Formula & Space group & Functional & Remark & Formation energy from the elements [eV per atom] \\
\hline
InGaAlSb3 & Amm2 & DFT (r2SCAN) & doubtful: it includes the strain energy of another functional's geometry & 0.05 \\
NbSn2Te3SSe2 & Cm & rev-vdW-DF2 & doubtful: it includes the strain energy of another functional's geometry & -0.34 \\
Cd2ZnHg3S5Te & No. 1 & DFT (PBEsol) & - & -0.39 \\
lanthanum scandium rhodium silicide LaScRhSi2 & No. 119 & MACE-MPA-0 (machine-learned potential) & - & -0.93 \\
zirconium vanadium antimonide ZrVSb & No. 139 & DFT (PBEsol) & - & -0.50 \\
francium silver tin fluoride FrAgSnF6 & No. 149 & r2SCAN+SOC & - & -2.50 \\
Cr3Si-type Mo3Pt & - & hybrid DFT (HSE06) & - & -0.07 \\
mercury lead telluride Hg3PbTe4 & No. 221 & DFT-LDA & - & -0.19 \\